Simulation summary

Rb7Au5O2 [Immm]
functional: HSE06
optical permittivity ε_opt: 4.20
n: 2.05
Δn: 0.086
reflectance in the transparent region below the gap: 0.119
electronic polarizability: 54.1 Å³ per formula unit